At the PBEsol level, the band of the Si-H stretch of SiH bonded to three Si (2 modes per cell) at the reacting site after the step Cl* + H* → HCl(g) (at two bonded surface atoms (Si-Cl and Si-H)) on Si(110) slab with H atoms on the remaining surface sites (1.3 nm² cell) (remark: the product may have lower forms) shows a harmonic band position averaged over modes with intensities as weights of 2081 cm-1.
According to r2SCAN, a defect pair of boron on the silicon site and a potassium interstitial in low quartz (O2Si) (charge 0, C1 symmetry, local vibrational mode: the 2nd highest of 2, in a phonon gap) (remark: its lab check passed, but had no case like this; the structure may be metastable in r2SCAN; may lie within the host's longitudinal optical band) has a harmonic wavenumber ν̃ of 898 cm-1, a harmonic vibrational frequency with the defect's ¹¹B replaced by ¹⁰B of 926 cm-1 and a harmonic frequency with ³⁰Si replacing ²⁸Si at a nearby Si site of 895 cm-1.